First-principles data

Crystal	System	Theory	Remark	Static dielectric constant perpendicular to c at fixed strain	Static dielectric tensor component ε_33 at fixed strain
wurtzite ZnO doped with Y (8.33% of cation sites), charge-compensated by cation vacancies (4.17% of cation sites)	zero pressure, one Zn42Y4O48 SQS	LDA	not checked against measurements	11.53	12.04